* low-density non-crystalline SiO2, one CO2 molecule, TS at the bottleneck of a single cell, center 2.91 Å from the nearest atom of the guest-free glass, closest contact d(O···O) = 2.93 Å: r2SCAN+rVV10 (remark: the glass is a bond-switching model; one of the path's saddles is unconfirmed, so the barrier may be too low; the top is approximate, as no saddle converged) net charge of the molecule from Bader analysis -0.02 e, greatest distance between bonded atoms of the molecule 1.169 angstrom, largest shift in position of a host atom 0.43 angstrom, deformation energy of the glass 0.01 eV